DFT results

A Ru atom (bonded to 4 O) of intact adsorbed RuO4 on (100) surface of Si₀.₅Ge₀.₅ with each dimer capped by OH at silicon and H at germanium, the groups alternating sides along the row (surface coverage 0.82 nm⁻²) was studied in r2SCAN ΔSCF on r2SCAN+rVV10 geometries (remark: not checked against measurements; one random arrangement of the alloy; at best metastable, as a reacted form is lower; a bond of the surface opens; less sure for a transition metal in a compound), where its initial-state part of the Ru 3d5/2 shift (relative to Ru bonded to 4 O in gaseous RuO4) equals -3.79 eV.